DFT results

compound, space group, method, result
Pt1 Si1 Zr4, P4/mcc, DFT-r2SCAN, number of 4d electrons per zirconium atom in filled states 3.1; DOS-weighted average of E − EF over occupied Zr 4d states -1.56 eV; number of 5d electrons per platinum atom in filled states 8.8; DOS-weighted average of E − EF over occupied Pt 5d states -4.15 eV; number of 3p electrons per silicon atom in filled states 3.0; DOS-weighted average of E − EF over occupied Si 3p states -2.89 eV
Ca1 I8 Li6, Fm-3m, r²SCAN+rVV10, number of 5p electrons per iodine atom in filled states 5.7; normalized first moment of the occupied I 5p projected density of states about the VBM -1.35 eV
Al4 C3 O1 Ti8, P-3m1, DFT-r2SCAN, number of 2p electrons per oxygen atom in filled states 4.9; DOS-weighted average of E − EF over occupied O 2p states -7.71 eV
Ca2PdGe2, C2/m, DFT-r2SCAN, number of 4d electrons per palladium atom in filled states 9.4; DOS-weighted average of E − EF over occupied Pd 4d states -3.20 eV; number of 4s electrons per germanium atom in filled states 1.6; DOS-weighted average of E − EF over occupied Ge 4s states -8.32 eV; number of 4p electrons per germanium atom in filled states 3.5; DOS-weighted average of E − EF over occupied Ge 4p states -2.23 eV
ordered La4Sn0.5Ge2.5, I-4, DFT-r2SCAN, number of 5p electrons per tin atom in filled states 3.0; DOS-weighted average of E − EF over occupied Sn 5p states -1.44 eV; number of 4s electrons per germanium atom in filled states 1.4; DOS-weighted average of E − EF over occupied Ge 4s states -7.64 eV; number of 4p electrons per germanium atom in filled states 3.0; DOS-weighted average of E − EF over occupied Ge 4p states -1.45 eV
Ac2 Ga7 Mg1, P-4m2, DFT-r2SCAN, number of 4p electrons per gallium atom in filled states 2.2; DOS-weighted average of E − EF over occupied Ga 4p states -3.56 eV
Ag1 Al1 Cu1, C2/m, DFT-r2SCAN, number of 3d electrons per copper atom in filled states 9.8; DOS-weighted average of E − EF over occupied Cu 3d states -3.53 eV; number of 4d electrons per silver atom in filled states 9.8; DOS-weighted average of E − EF over occupied Ag 4d states -5.47 eV; number of 3p electrons per aluminum atom in filled states 2.5; DOS-weighted average of E − EF over occupied Al 3p states -4.17 eV
cubic SnP2O7, Pa-3, DFT-r2SCAN, number of 2p electrons per oxygen atom in filled states 5.1; normalized first moment of the occupied O 2p projected density of states about the VBM -2.78 eV
H2 I6 Pt1, C2/c, r²SCAN+rVV10, number of 5d electrons per platinum atom in filled states 8.6; normalized first moment of the occupied Pt 5d projected density of states about the VBM -3.84 eV; number of 1s electrons per hydrogen atom in filled states 0.7; normalized first moment of the occupied H 1s projected density of states about the VBM -4.73 eV; number of 5p electrons per iodine atom in filled states 5.1; normalized first moment of the occupied I 5p projected density of states about the VBM -2.02 eV
Au1 C1 Ru1 Y2, P4/mmm, DFT-r2SCAN, number of 2p electrons per carbon atom in filled states 3.3; DOS-weighted average of E − EF over occupied C 2p states -3.44 eV
kremersite ((NH4)2FeCl5·H2O), -, r²SCAN+U+rVV10, number of 2p electrons per oxygen atom in filled states 5.0; normalized first moment of the occupied O 2p projected density of states about the VBM -5.00 eV; number of 3p electrons per chlorine atom in filled states 5.6; normalized first moment of the occupied Cl 3p projected density of states about the VBM -1.51 eV
C12H12N4S2, P21/c, r²SCAN+rVV10, number of 3p electrons per sulfur atom in filled states 3.9; normalized first moment of the occupied S 3p projected density of states about the VBM -2.63 eV